Calculated properties

With DFT-HSE06, we obtain for Sb on Si's site next to interstitial N in diamond cubic Si (space group Fd-3m) (in its lowest form at each charge) a transition level above the valence band top at a hydrostatic volume change of -1.5% (+1/0) of 0.433 eV, a transition level above the valence band top at a hydrostatic volume change of +1.5% (+1/0) of 0.400 eV, a transition level above the valence band top at -2% biaxial strain in the (001) plane in the most favourable orientation (+1/0) of 0.591 eV, a transition level above the valence band top at +2% biaxial strain in the (001) plane in the most favourable orientation (+1/0) of 0.329 eV, a transition level above the valence band top at -1% strain under uniaxial stress along [110] in the most favourable orientation (+1/0) of 0.440 eV and a transition level above the valence band top at +1% strain under uniaxial stress along [110] in the most favourable orientation (+1/0) of 0.361 eV. With PBEsol ΔSCF on r2SCAN+rVV10 geometries, we obtain for an O atom (in C4H10O2Sb; bonded to C and Sb) of the adsorbed product of the step O-H* + Sb(OEt)3 → O-Sb(OEt)2* + EtOH on α-cristobalite SiO2(101) with 4.9 Q³ silanols/nm² (coverage 0.61 per nm²) (remark: not checked against measurements; the product may have lower forms; less sure, as electrons probably drifted into a level that the hole pulls down) a core-level O 1s binding-energy shift (relative to O bonded to C and Sb in gaseous Sb(OEt)3) of -0.12 eV. With LC-ωPBE-D3(BJ)/SMD//B3LYP-D4 with no outer waters, we obtain for the aqueous conversion of [WO3(C3H4O3)]²⁻ (distorted trigonal bipyramidal, singlet, ligand bound by 1 alcohol O and 1 carboxyl O) to [WO2(C3H4O3)(OH)2]²⁻ (octahedral, singlet, ligand bound by 1 alcohol O and 1 carboxyl O) (balanced by liquid water; ligand, in any protonation state: L-lactate) (remark: not checked against measurements) a standard Gibbs energy change at 25 °C of 14.5 kJ/mol. With r2SCAN+rVV10, we obtain for an N atom (bonded to 2 C and Si) of intact adsorbed SiMe2(NMe2)2 on bare GaAs (110) substrate (coverage 0.74 per nm²) a bond length N-C of 1.45 Å, a bond length N-Si of 1.70 Å and a height above the adsorbate-free surface's top heavy atom of 3.1 Å. With PBEsol on rescaled r2SCAN geometries, we obtain for a self-supporting film (orientation (110), thickness 0.62 nm) of cubic CoSi (cobalt monosilicide) (space group P213) (12 atomic layers, both faces Si-terminated and cut 0.58 Å above the next Co/Si layer, with 3.7 Cl atoms/nm² adsorbed in an ordered layer on the top face) (remark: functionals differ widely on its moments) a density of states at the Fermi level (per atom of the conductor) of 0.612 states/(eV atom). Calculations on a complex of a zirconium-site vacancy and hydrogen in an interstitial position in zircon (ZrSiO4) (charge -1) with DFT-r2SCAN yield a Bader charge of O (one atom 2.8 Å from the defect's centre) of -1.42 e, a Bader charge of O (one atom 2.9 Å from the defect's centre) of -0.85 e, a Bader charge of Si (one atom 3.0 Å from the defect's centre) of 3.19 e, a Bader charge of Zr (one atom 3.3 Å from the defect's centre) of 2.75 e, a Bader charge of Si (one atom 3.3 Å from the defect's centre) of 3.18 e and a Bader charge of O (one atom 3.5 Å from the defect's centre) of -1.49 e. With r2SCAN+rVV10, we obtain for H-adatom-decorated Co_Mo in isolated 1L 2H-MoS2 (remark: such values missed their lab check) a transition level above valence band (+2/+1) of -0.65 eV, a transition level below conduction band (+2/+1) of 2.42 eV, a transition level relative to the vacuum level (+2/+1) of -6.81 eV, a transition level above valence band (+1/0) of 0.31 eV, a transition level below conduction band (+1/0) of 1.46 eV and a transition level relative to the vacuum level (+1/0) of -5.85 eV. With r2SCAN+rVV10, we obtain for layered hexagonal (held flat) AlN with Zn on 16.7% of the cation sites and Si on 16.7% of the cation sites (clamped to the wurtzite phase's (0001) plane at +2% biaxial strain, one quasi-random Al32Zn8Si8N48 cell) an effective coordination number of Al of 3.7, a mean bond length of Al of 1.862 Å, an effective coordination number of Zn of 3.8, a mean bond length of Zn of 1.967 Å, an effective coordination number of Si of 3.5 and a mean bond length of Si of 1.746 Å. With DFT (LDA), we obtain for rock-salt GaN co-doped with 25 at.% Be and 25 at.% Zr (cation basis) (stress-free, one quasi-random Ga24Be12Zr12N48 cell) (remark: not checked against measurements) a lattice constant a of 4.292 Å. Calculations on the band of the symmetric C-H stretch of CH3 bonded to N (one mode per cell) at the reacting site after the step SiMe3(NMe2) → SiMe3* + NMe2* on θ_O = 0.5 ML on W(110), threefold hollow sites, (2×1) (1.1 nm² cell) with DFT-PBEsol (remark: the product may have lower forms) yield a mean length of the stretching bonds of 1.106 Å. Calculations on a complex of magnesium substituting for titanium and an oxygen-site vacancy in tetragonal strontium titanate (charge +1, spin 1/2, on the O site with 4 Sr and 2 Ti at a mean 2.49 Å, about C1 symmetry, nucleus: O with 2 Ti at 1.95 to 2.23 Å and 3 Sr at 2.63 to 2.89 Å, with the most spin, mean of 2 alike) with DFT-HSE06 (remark: this charge is never the stable one; some of the distortion may be the host's own) yield a net p spin on the atom (in its PAW sphere) of 0.406 electrons. Calculations on the gas-phase reaction TaCl5(NCMe) → TaCl5 + MeCN (NCMe: acetonitrile) with ωB97M-V//PBE0-D3(BJ) (remark: not checked against measurements) yield a Gibbs energy of reaction at 500 K and 1 bar of 5 kJ/mol and a Gibbs energy of reaction at 700 K and 1 bar of -25 kJ/mol. With r2SCAN+rVV10, we obtain for the reaction Ta-N + H2 → Ta-H + H-N of one molecule with one Ta-N bond in Ta3N5 with an amorphous structure (at one 2.15 Å bond picked as typical, with the attacked Ta bonded to 6 N, and the leaving N to 4 Ta at angles of 77°, 103° and 163° to the bond, at the transition state) (remark: a learned potential made the glass; the attacked bond doesn't fully break) a Bader charge of the attacked Ta of 2.54 e, a Bader charge of the leaving N of -1.54 e, a Bader charge of the molecule's attacking H of -0.25 e and a Bader charge of the transferred H of 0.20 e. Calculations on the reaction HBr(g) → Br(surface) + 1/2 H2(g) on Br-adsorbed InP(110) (θ = 16.3 Br/nm², initially adsorbate-free surface) (1.47 nm² cell) with r2SCAN+rVV10 (remark: this method missed its lab check on metals; a lower structure may exist; a rebuilt layer, which a real surface needn't reach) yield a mean reaction energy (from zero up to this coverage) of -0.78 eV. With DD-PBE0 on HSE06 geometries, we obtain for ruthenium in an interstitial position in corundum (alumina) (charge -1, spin 1/2, about C1 symmetry, nucleus: O with 3 Al at 1.86 to 2.01 Å and 1 Ru at 2.01 Å, 2.01 Å from the atom with the most spin) (remark: this charge is never the stable one; the sign means little, as η is near 1) a quadrupole coupling eQVzz/h of ¹⁷O of -3.65 MHz. With RPBE, we obtain for diffusion of tantalum-site indium via tantalum vacancies in α-tantalum (path: the lowest for long-range travel) (remark: a rival form or path lies close; the same calculation in PBEsol missed its lab check) a migration volume (positive if pressure raises the barrier) of 0.4 Å³, a slope of the migration barrier with tensile biaxial strain in the (110) plane (minimum over orientations) of -55 meV/%, a slope of the migration barrier with tensile biaxial strain in the (110) plane (maximum over orientations) of 34 meV/%, a slope of the migration barrier with tensile strain under uniaxial stress along [100] (minimum over orientations) of -10 meV/% and a slope of the migration barrier with tensile strain under uniaxial stress along [100] (maximum over orientations) of 4 meV/%. Calculations on an ordered monolayer of the amine C12H27N (R-NH2 → RNH2*, R = dodecyl) on uncoated RuAl(110) substrate (3.19 molecules per nm², 2 per cell) with rev-vdW-DF2 (remark: this kind of calculation missed its lab check; r2SCAN+rVV10's magnetism here may be an artefact; such tilts were far too large) yield a mean tilt of the tails from the surface normal of 56.5 degrees. With DFT-r2SCAN, we obtain for an O atom (bonded to 3 In and 2 Zn; 3.30 Å from the defect) at an O vacancy holding two H (charge +2; as one H on metal and a hydroxyl; the missing O was bonded to 3 In; nearest metals In at 1.9 Å, In at 2.3 Å, In at 2.7 Å, Zn at 3.3 Å and Zn at 3.4 Å) in amorphous InZnO_x (In/Zn = 1/1) (remark: such values missed their lab check; a learned potential made the glass; includes a lasting rearrangement of the glass; the sign means little, as η is near 1) a quadrupole coupling C_Q of ¹⁷O of -0.80 MHz and a field-gradient asymmetry η of 0.98. With rev-vdW-DF2, we obtain for the band of the C-O stretch of CO bonded to W (the higher in wavenumber of 2 such; one mode per cell) at the reacting site after the step W(CO)6 → W(CO)5* + CO* on clean Ru(0001) surface (1.0 nm² cell) (remark: not checked against measurements; the product may have lower forms) an infrared intensity (per cell, field normal to the surface) of 660 km/mol. Calculations on one impact of a neutral 50 eV Ar atom on β-Si3N4(0001) with 6.0 NH2 and 6.0 NH per nm², after 4.0 exchanges per nm² of NH2 for F (incident along the normal, on a line that passes 1.43 Å from F 0.2 Å below the top and 1.64 Å from H 0.8 Å below the top, slab at 0 K) with r2SCAN molecular dynamics (remark: one trajectory, not a mean) yield a greatest depth of the Ar (below the host's highest atom, negative above it) of 2.83 Å, a closest approach of the projectile to any F atom of 1.72 Å, a closest approach of the projectile to any H atom of 1.77 Å, a closest approach of the projectile to any N atom of 1.57 Å, a closest approach of the projectile to any Si atom of 1.59 Å and a greatest recoil energy of any of the slab's Si atoms of 6.83 eV. With r2SCAN ΔSCF on r2SCAN+rVV10 geometries, we obtain for a C atom (in C8H24N4Ta; bonded to 3 H and N; one of 8 alike) of the adsorbed product of the step O-H* + Ta(NMe2)5 → O-Ta(NMe2)4* + HNMe2 on hydroxylated monoclinic (-111) HfO2 with surface densities of 2.3 × 10¹⁴ cm⁻² terminal OH, 2.3 × 10¹⁴ cm⁻² bridging OH and 2.3 × 10¹⁴ cm⁻² H2O (coverage 0.76 per nm²) (remark: its lab check passed, but had no case like this; the product may have lower forms) a core-level C 1s binding energy (from the vacuum level of the adsorbate-free surface, calibrated to one measured line) of 290.03 eV. Calculations on chlorine substituting for arsenic in tetragonal ordered AlSb0.5As0.5 (space group P-4m2) (an ordered alloy) with DD-RSH-CAM (remark: spin-orbit coupling matters here, and is left out) yield a transition level above valence band (+2/0) of 0.75 eV and a transition level below conduction band (+2/0) of 0.67 eV. Calculations on antimony diffusing by the vacancy mechanism in cubic Mo3Al (space group Pm-3n) (starting from Sb on Mo's site and a vacancy of Mo, whose lowest pair has Sb moved to Al's site, rich limits set by the pure elements or spontaneous vacancies, ignoring other compounds) with PBEsol on r2SCAN geometries (remark: the same calculation in r2SCAN missed its lab check; an upper bound; diffusion in real samples may be far faster) yield an activation energy of diffusion with equilibrium vacancies (Mo-rich) of 5.39 eV and an activation energy of diffusion with equilibrium vacancies (Al-rich) of 5.07 eV. With DFT-HSE06, we obtain for Cr on Mg's site in Mg3CdTe4 (space group P-43m) (an ordered alloy) (remark: this method missed its lab check on levels) a zero phonon line (hole capture at charge -1) of 1.91 eV, a relaxation energy (hole capture at charge -1) of 0.20 eV, a mean phonon energy (hole capture at charge -1) of 22 meV, a lower bound on the Huang Rhys factor (hole capture at charge -1) of 9.0, a classical barrier to nonradiative capture (hole capture at charge -1) of 3.60 eV and an emission peak if radiative (hole capture at charge -1) of 1.71 eV. With RPBE//rev-vdW-DF2, we obtain for the elementary step SiF2(CH3)2* + * → SiF(CH3)2* + F* on Pt(111) (remark: the reactant is unbound in this method, so this means little) an activation barrier from the adsorbed reactant of 1.62 eV. Calculations on vacant O site near the boundary between non-crystalline ZrO2 and non-crystalline Al2O3 (0.1 Å into the amorphous Al2O3 from interface 1, total charge +2, reaction: H in the O vacancy + H on a nearby anion → the vacancy + H2) with r2SCAN + transition-state theory with a kT/h prefactor (remark: one path at one site in one model; may include a change elsewhere in the stack; not checked against measurements) yield a log10 of the zero-point-corrected reverse rate per second (at 125 °C) of -2.7 and a log10 of the zero-point-corrected reverse rate per second (at 400 °C) of 3.9. Calculations on the reaction Nb-O + CH3OH → Nb-OCH3 + H-O of one molecule with one Nb-O bond in Nb2O5 with an amorphous structure (at one 3.39 Å bond picked for a low transition state, with the attacked Nb bonded to 5 O, and the leaving O to 2 Nb at angles of 113° and 134° to the bond) with transition-state theory on r2SCAN+rVV10 (remark: not checked against measurements; a learned potential made the glass; other bonds change too; rough, as the saddle's unstable mode wasn't resolved; the attacked bond doesn't fully break; no tunnelling or back reaction) yield a log10 of the prefactor in s⁻¹ (including the zero-point term, 25 °C) of 13.9, a log10 of the prefactor in s⁻¹ (including the zero-point term, 400 °C) of 13.4 and a log10 of the prefactor in s⁻¹ (including the zero-point term, 900 °C) of 13.3. Calculations on migration of the phosphorus interstitial in trigonal Ta2N (ditantalum nitride) (space group P-31m) (at rest P takes a site of N and pushes that atom out) with PBEsol on rescaled r2SCAN geometries (remark: not checked against measurements; the lowest interstitial has a host atom off its site, which may take a high barrier to reach; in the undisturbed crystal it would dissolve less, bind to vacancies more strongly and perhaps move faster; reaching this path from the most stable site may cost more) yield a migration barrier for diffusion within the (001) plane (without zero-point energy) of 2.62 eV and a migration barrier for diffusion within the (001) plane (with zero-point energy from r2SCAN) of 2.58 eV. With rev-vdW-DF2//r2SCAN+rVV10, we obtain for the reaction H2O(g) → O(surface) + H2(g) on O-adsorbed ZrN(100) (θ = 1.2 O/nm², initially adsorbate-free surface) (0.84 nm² cell) (remark: not checked against measurements; a rebuilt layer, which a real surface needn't reach) a mean reaction energy (from zero up to this coverage) of -0.91 eV. With DFT-r2SCAN, we obtain for a Ga dangling bond (backed by three N) with added SH near the interface of Al2SiO5 on GaN(0001) (0.8 Å into the GaN from interface 1, the Ga face, (0001), of GaN against Al2SiO5) (remark: one site in one model; a metastable level in HSE06; a lower structure may be missing; the passivant also bonds to other atoms; a nearby site is lower; a lower state of another sort isn't counted; includes a wider rearrangement of the stack; its depth differs with its charge; the same calculation in HSE06 missed its lab check) a transition level above valence band of GaN (+2/+1) of 2.13 eV. With optB86b-vdW on r2SCAN geometries, we obtain for tin diffusing by the vacancy mechanism in hexagonal WC (tungsten carbide) (space group P-6m2) (on C's site, paired with a vacancy of C) (remark: not checked against measurements) a solute-vacancy binding energy (positive if they attract) of 0.40 eV. Calculations on the reaction Si-C + HCl → Si-Cl + H-C of one molecule with one Si-C bond in amorphous SiC:H with a hydrogen content of 42 at.% (simulation cell Si40C44H60) (at one 1.92 Å bond picked as typical, with the attacked Si bonded to 4 C, and the leaving C to 2 H and 2 Si at angles of 103°, 109° and 120° to the bond) with r2SCAN+rVV10 (remark: this method missed its lab check on reaction energies; the glass is a bond-switching model) yield a reaction energy (from the free gas and the empty glass, negative if favourable) of 1.68 eV.